Relaxed structures from a DFT study of Al on Si's site next to Ge on Si's site in SiC (P63mc); 4H polytype, on the hexagonal site of Si and the hexagonal site of Si

They can include metastable forms, forms that only their symmetry keeps from distorting, and reference structures, such as a clean host or a free molecule. Many lattices were held, and may come from another functional. Learned potentials proposed many of the starting structures, and made any amorphous part.

A supercell with the defect (1 Al, 80 C, 1 Ge and 78 Si atoms, net moment 1 μB), relaxed in HSE06:
160
Lattice="-6.1558 10.6622 0 7.6948 -2.6655 -10.0772 -12.3116 -5.3311 0" pbc="T T T"
Si 0.008 -5.327 -10.067
Si 1.545 -2.675 -10.064
Si -4.625 2.667 -10.067
Si -1.531 2.667 -10.061
Si -3.081 5.348 -10.048
C -6.157 -5.33 -8.188
C -3.079 -5.334 -8.191
C -7.695 -2.665 -8.189
C -4.616 -2.664 -8.191
C -1.535 -2.665 -8.193
C 1.541 -2.656 -8.173
C 4.617 -2.666 -8.188
C -9.234 0 -8.188
C -6.157 0.002 -8.192
C -3.075 0.003 -8.192
C 0.001 0.001 -8.188
C 3.076 0 -8.191
C -10.773 2.666 -8.187
C -7.699 2.665 -8.193
C -4.619 2.666 -8.183
C -1.533 2.665 -8.177
C 1.538 2.666 -8.19
C -6.162 5.327 -8.175
C -3.067 5.332 -8.162
C 0.002 5.331 -8.185
Si -4.619 -6.219 -7.56
Si -6.157 -3.553 -7.558
Si -3.073 -3.556 -7.569
Si 0.002 -3.555 -7.557
Si -7.696 -0.889 -7.558
Si -4.615 -0.884 -7.567
Si -1.538 -0.889 -7.561
Si 1.539 -0.887 -7.552
Si 4.613 -0.889 -7.562
Si -9.235 1.776 -7.559
Si -6.158 1.781 -7.565
Si -3.078 1.779 -7.557
Si 0.002 1.775 -7.553
Si 3.075 1.775 -7.562
Si -7.695 4.44 -7.56
Si -4.616 4.446 -7.554
Si 1.54 4.442 -7.557
Si -0.001 7.108 -7.557
Si -1.534 4.443 -7.546
Si -3.077 7.111 -7.549
C -7.705 -6.223 -5.67
C -9.245 -3.56 -5.677
C -6.158 -3.552 -5.665
C -3.068 -3.56 -5.681
C -10.774 -0.89 -5.661
C -7.697 -0.89 -5.665
C -4.615 -0.878 -5.679
C -1.541 -0.89 -5.664
C 1.533 -0.89 -5.659
C -12.313 1.777 -5.661
C -9.237 1.776 -5.663
C -6.157 1.789 -5.678
C -3.078 1.779 -5.662
C -0.004 1.774 -5.66
C -10.776 4.443 -5.663
C -7.692 4.437 -5.668
C -4.614 4.443 -5.659
C -1.535 4.441 -5.654
C -6.155 7.106 -5.661
C -3.078 7.109 -5.656
Si -6.169 -5.331 -5.052
Si -4.61 -2.658 -5.063
Si -6.157 0.009 -5.052
Si -9.228 5.327 -5.057
Si -7.709 -2.672 -5.035
Si -1.537 -2.668 -5.041
Si -12.309 0 -5.036
Si -9.232 -0.003 -5.039
Si -3.078 0.002 -5.041
Si -0.003 -0.001 -5.037
Si 3.07 0 -5.041
Si -10.774 2.667 -5.041
Si -7.697 2.662 -5.046
Si -4.617 2.667 -5.04
Si -1.538 2.666 -5.035
Si 1.537 2.663 -5.039
Si -6.154 5.329 -5.04
Si -3.075 5.332 -5.036
Si -4.617 7.996 -5.037
Si -1.541 7.997 -5.039
C -9.255 -5.347 -3.151
C -7.769 -2.707 -3.18
C -4.527 -2.627 -3.217
C -3.068 0.013 -3.152
C -6.143 0.104 -3.194
C -7.689 2.669 -3.154
C -4.606 2.681 -3.15
C -12.371 5.304 -3.173
C -9.17 5.3 -3.178
C -6.142 5.328 -3.15
C -7.673 7.995 -3.15
C -10.792 -2.667 -3.149
C -12.31 0.001 -3.147
C -9.235 -0.004 -3.149
C -0.004 -0.002 -3.148
C -13.855 2.659 -3.149
C -10.775 2.667 -3.148
C -1.54 2.669 -3.147
C -3.072 5.333 -3.148
C -4.614 7.99 -3.148
Si -10.781 -4.444 -2.522
Si -7.732 -4.442 -2.527
Si -12.316 -1.776 -2.519
Si -9.243 -1.795 -2.525
Al -6.182 -1.781 -2.499
Si -3.057 -1.765 -2.522
Si -13.849 0.887 -2.519
Si -10.773 0.886 -2.518
Si -7.7 0.879 -2.512
Si -4.61 0.9 -2.52
Si -1.535 0.895 -2.517
Si -15.394 3.548 -2.52
Si -12.326 3.546 -2.52
Si -9.236 3.541 -2.512
Si -6.148 3.553 -2.517
Si -3.072 3.56 -2.517
Ge -10.784 6.225 -2.512
Si -7.674 6.22 -2.518
Si -4.609 6.218 -2.518
Si -6.146 8.885 -2.517
C -10.774 -4.443 -0.626
C -12.311 -1.776 -0.623
C -9.233 -1.78 -0.625
C -13.849 0.889 -0.624
C -10.771 0.89 -0.624
C -7.691 0.886 -0.622
C -4.615 0.888 -0.623
C -1.537 0.889 -0.622
C -15.39 3.553 -0.625
C -12.311 3.557 -0.625
C -9.232 3.556 -0.623
C -6.154 3.554 -0.623
C -3.076 3.555 -0.622
C -13.853 6.221 -0.625
C -10.772 6.224 -0.556
C -7.692 6.22 -0.623
C -4.615 6.219 -0.623
C -9.23 8.884 -0.623
C -6.153 8.885 -0.622
C -6.154 -1.778 -0.535
Si -10.771 -2.667 -0.004
Si -12.311 0 -0.002
Si -9.231 -0.004 -0.004
Si -3.077 -0.001 -0.002
Si 0 0 -0.001
Si -13.852 2.666 -0.003
Si -10.773 2.667 -0.002
Si -7.69 2.664 0.001
Si -4.615 2.662 -0.001
Si -1.538 2.666 0
Si -15.391 5.332 -0.005
Si -6.154 5.331 -0.001
Si -3.077 5.331 0
Si -7.694 7.998 0.001
Si -4.616 7.996 0
